Calculated properties

HSE06 gives the (10-10) surface of SrNiSi<sub>2</sub> [R-3m] (6.7 Å film) (remark: doubtful) a DOS within ~0.2 eV of E<sub>F</sub> of 0.406 states/eV per atom.
LDA gives the (100) surface of CoNiCu [P4/nmm] (6.2 Å film) (remark: doubtful: it includes the strain energy of another functional's geometry) a surface energy per unit area of 3.15 J m⁻².
HSE06 gives Ti<sub>4</sub>Mo<sub>3</sub> [R-3m] (remark: doubtful: it includes the strain energy of another functional's geometry) an E<sub>form</sub> of 0.00 eV per atom.
HSE06 gives the (111) facet of cesium hexabromouranate(IV) [Fm-3m] (film thickness 6.4 Å) a CBM depth below vacuum of 3.17 eV.
rVV10 gives a neutral vacancy on the S sublattice (VS) (site 4 of 4) in Hf<sub>2</sub>ZrTaS<sub>8</sub> [P2/m] (24-atom cell, from the pure elements) a defect formation enthalpy ΔH<sub>f</sub> of 3.35 eV.
revM11 gives As substituting for S (AsS) (next to 4 Zn) in HgZn<sub>2</sub>S<sub>2</sub>Se [R3m] (1 in 8) (remark: doubtful) a calculated widest DOS gap near the Fermi level E<sub>F</sub> of 2.334 eV, a net spin magnetic moment per cell of 0.000 μ_B and a largest atomic spin magnetic moment of 0.000 μ_B.
r2SCAN+SOC predicts that the (110) surface of PtAg<sub>2</sub>Cu<sub>3</sub> [Pmmm] (6.6 Å film) has a calculated E<sub>g</sub> of 0.00 eV.
LDA predicts that SrZn<sub>2</sub>Ge<sub>2</sub> [P4/nmm] (remark: doubtful: it includes the strain energy of another functional's geometry) has an E<sub>form</sub> of -0.40 eV per atom.
r2SCAN gives In<sub>7</sub>PdSb<sub>8</sub> [P-4m2] (far pair) (remark: doubtful) an E(pair) − E(isolated defects) of 0.018 eV.
HLE17 predicts that a sheet of Sb6S4Se2Te3 [Cm] (1 layer) has a hole eff. mass (directional harmonic avg.) of 0.593 mₑ.
HSE06 predicts that Zn<sub>5</sub>S<sub>4</sub>Te [I-4] has an E<sub>form</sub> of -0.87 eV per atom.
optB88-vdW gives Hf<sub>4</sub>Ti<sub>2</sub>Si<sub>3</sub>Ge [Amm2] an E<sub>form</sub> of -0.70 eV per atom.